According to SOGGA, the (100) surface of Sc6GeTe5 [C2/m] (10.0 Å film) has a work function of 3.37 eV.

According to optPBE-vdW, rhombohedral In3Sc2N5 (11-20) [R3m, no. 160] (d_slab = 7.0 Å) has an electron affinity of 3.83 eV.

According to DFT-PBEsol, Ga substituting for Mn in MnCrF5 [C2/c] (1 in 4) has a substitution energy of 0.68 eV.

At the DFT-PBEsol level, MnPt4Co2Ni2 [Immm] shows a formation energy of -0.10 eV per atom.

At the DFT-PBEsol level, tetragonal SnGe2Si5 [I-42m, no. 121] shows a volume of 22.3 Å³ per atom.

According to GAM, the Vac_Co^× defect (site 2 of 2) in orthorhombic AuCo2Sc5 [Fmmm, no. 69] (cell size N_atoms = 32) has a density of states within about 0.4 eV of the Fermi level of 1.204 states/eV per atom.

According to HISS, the Cd_Pd defect in tetragonal Sn2Pd4Ca [I4/mcm, no. 140] (1 in every 16 substituted) has a density of states within about 0.4 eV of the Fermi level of 0.312 states/eV per atom.

According to r2SCAN+D3(BJ), hexagonal Sb2Te [P-3m1] (remark: doubtful) has a density of states within about 0.4 eV of the Fermi level of 0.151 states/eV per atom.